Calculated properties

ZnCrP2O7 [P-1] | r2SCAN+U | electron effective mass mn* (density of states): 5.8 m_e | NC (300 K): 3.5e+20 cm^-3 | CB1–CB2 separation within the CBM spin channel: 0.24 eV | separation between the spin-up and spin-down conduction band minima: 0.57 eV | effective mass (holes): 15 m_e | hole density-of-states effective mass: 12 m_e